Calculated properties

A neutral antimony antisite on the germanium site (site 2 of 2) in La8Ge5Sb (space group No. 82) (28 atoms per supercell) was studied in DFT-PBEsol, where its density of states within about 0.4 eV of the Fermi level equals 0.668 states/eV per atom.
A neutral S vacancy (site 2 of 4) in TaTi2SnS8 (space group C2/m) (24-atom cell) was studied in rev-vdW-DF2, where its density of states within about 0.4 eV of the Fermi level equals 0.564 states/eV per atom.
A niobium atom occupying a hafnium lattice site in HfZr2MoN4 (space group No. 156) (1-in-4 replacement) was studied in GAM, where its density of states within about 0.4 eV of the Fermi level equals 0.500 states/eV per atom.
Within BLYP, a rhodium atom occupying a palladium lattice site in L12 FePd3 (space group No. 221) (1-in-24 replacement) is found to have a density of states within about 0.4 eV of the Fermi level of 1.048 states/eV per atom, a spin polarisation near the Fermi level of -52.48 % and a largest spin moment on one atom of 3.148 μB.
Within rev-vdW-DF2, Sc8Ru2Al (space group No. 8) is found to have a density of states within about 0.4 eV of the Fermi level of 0.887 states/eV per atom.
A neutral titanium monovacancy (next to 3 C and 3 N) in Ti4NbCN4 (space group No. 166) (40 atoms per supercell) was studied in DFT-PBEsol, where its density of states within about 0.4 eV of the Fermi level equals 0.334 states/eV per atom.
Within DFT-PBEsol, a neutral Hf interstitial in Hf3Fe2In (space group P4/mmm) (24-atom cell) is found to have a density of states within about 0.4 eV of the Fermi level of 0.734 states/eV per atom and a spin polarisation near the Fermi level of 1.45 %.
Within optB88-vdW, Pt3Al (space group I4/mcm) is found to have a density of states within about 0.4 eV of the Fermi level of 0.503 states/eV per atom.
Within SOGGA, FePt4Ni3 (space group I4/mmm) is found to have a density of states within about 0.4 eV of the Fermi level of 1.194 states/eV per atom, a spin polarisation near the Fermi level of -34.35 % and a largest spin moment on one atom of 3.111 μB.
A cadmium atom occupying a palladium lattice site (site 2 of 3) in Ca4Pd3Sb8 (space group No. 115) (1-in-6 replacement) was studied in DFT-r2SCAN, where its density of states within about 0.4 eV of the Fermi level equals 0.599 states/eV per atom.
SrPd4Ag (space group F-43m) was studied in HSE12s, where its density of states within about 0.4 eV of the Fermi level equals 0.482 states/eV per atom, its shear modulus (Hill average) equals 27.65 GPa, its Young's modulus (Hill average) equals 75.72 GPa, its elastic constant C11 equals 131.9 GPa, its elastic constant C12 equals 78.83 GPa and its elastic constant C44 equals 28.43 GPa.
Within DFT-HSE06, AuCuIn4 (space group P4/mmm) is found to have a density of states within about 0.4 eV of the Fermi level of 0.269 states/eV per atom.
VNi2 (space group No. 12) was studied in DFT-PBEsol, where its density of states within about 0.4 eV of the Fermi level equals 0.866 states/eV per atom.
Within DFT-PBEsol, a neutral Sn vacancy (site 2 of 6) in Sn3Ge3Si (space group Imm2) (28-atom cell) is found to have a density of states within about 0.4 eV of the Fermi level of 0.209 states/eV per atom.
Within DFT-r2SCAN, Mg4Ta3MnN8 (space group No. 166) is found to have a density of states within about 0.4 eV of the Fermi level of 0.254 states/eV per atom, a spin polarisation near the Fermi level of 31.38 % and a largest spin moment on one atom of 3.973 μB.
Al (space group No. 139) was studied in rev-vdW-DF2 (remark: doubtful), where its density of states within about 0.4 eV of the Fermi level equals 0.374 states/eV per atom.
Y6Ta12ON23 (space group No. 8) was studied in OFR2, where its density of states within about 0.4 eV of the Fermi level equals 0.182 states/eV per atom.
Within DFT-r2SCAN, ordered Ba0.75Sr0.25Mg2 (space group No. 156) is found to have a density of states within about 0.4 eV of the Fermi level of 0.752 states/eV per atom.
Within DFT-HSE06, a ruthenium atom occupying an iridium lattice site (4-fold site) in Mg2MnIr5B2 (space group No. 127) (1-in-20 replacement) (remark: not the ground state) is found to have a density of states within about 0.4 eV of the Fermi level of 0.252 states/eV per atom, a spin polarisation near the Fermi level of 5.74 %, a net spin moment of the cell of 16.07 μB and a largest spin moment on one atom of 4.036 μB.
Within r2SCAN+D3(BJ), a niobium atom occupying a tantalum lattice site in CrB-type TaB (7.14% Nb substitution) is found to have a density of states within about 0.4 eV of the Fermi level of 0.198 states/eV per atom.
Within HSEsol, MnFeCo20Ni2 (space group No. 38) is found to have a density of states within about 0.4 eV of the Fermi level of 0.353 states/eV per atom, a spin polarisation near the Fermi level of -44.18 % and a largest spin moment on one atom of 3.561 μB.
Within DFT-HSE06, a neutral vanadium monovacancy in ScV4Al8 (space group No. 139) (26 atoms per supercell) is found to have a density of states within about 0.4 eV of the Fermi level of 0.472 states/eV per atom.
Within optB88-vdW, As substituting for S (site 2 of 2) in Pt3S2Se2Te2 (space group P3m1) (1 in 8) is found to have a density of states within about 0.4 eV of the Fermi level of 0.292 states/eV per atom.
A neutral chromium monovacancy (site 2 of 2) in Ba2SrCr2O8 (space group No. 160) (26 atoms per supercell) was studied in DFT-r2SCAN, where its density of states within about 0.4 eV of the Fermi level equals 0.431 states/eV per atom, its spin polarisation near the Fermi level equals 29.00 %, its net spin moment of the cell equals 4.475 μB and its largest spin moment on one atom equals 0.833 μB.
A hafnium atom occupying a niobium lattice site in NbAu2 (space group No. 191) (1-in-9 replacement) was studied in DFT-HSE06, where its density of states within about 0.4 eV of the Fermi level equals 0.265 states/eV per atom.
A neutral hafnium antisite on the niobium site in HfNbTe4 (space group No. 164) (24 atoms per supercell) was studied in rVV10, where its density of states within about 0.4 eV of the Fermi level equals 0.493 states/eV per atom.
Within DFT-r2SCAN, cubic Laves phase PuIr2 is found to have a density of states within about 0.4 eV of the Fermi level of 1.555 states/eV per atom, a spin polarisation near the Fermi level of 68.76 % and a largest spin moment on one atom of 5.027 μB.
Within rev-vdW-DF2, a neutral aluminum monovacancy (4-fold site) in IrAl6Si2 (space group No. 157) (27 atoms per supercell) is found to have a density of states within about 0.4 eV of the Fermi level of 0.303 states/eV per atom.
ZrSn3S4Se4 (space group No. 12) was studied in DFT-PBEsol, where its density of states within about 0.4 eV of the Fermi level equals 0.206 states/eV per atom, its shear modulus (Hill average) equals 21.18 GPa, its Young's modulus (Hill average) equals 53.11 GPa and its Poisson's ratio (Hill average) equals 0.254.
Within DFT-HSE06, a neutral tantalum monovacancy in ZrTa2Al4 (space group No. 139) (28 atoms per supercell) is found to have a density of states within about 0.4 eV of the Fermi level of 0.373 states/eV per atom.
A titanium atom occupying a tin lattice site in CaLa2SnN (space group No. 10) (1-in-6 replacement) was studied in r2SCAN+rVV10, where its density of states within about 0.4 eV of the Fermi level equals 0.441 states/eV per atom, its spin polarisation near the Fermi level equals -16.37 %, its net spin moment of the cell equals 5.546 μB and its largest spin moment on one atom equals 2.673 μB.
Within optB88-vdW, V14PdIr (space group Pm-3m) (remark: doubtful: the average over energy may be far from the value at the Fermi level itself, and can even change the other way) is found to have a density of states within about 0.4 eV of the Fermi level of 1.222 states/eV per atom.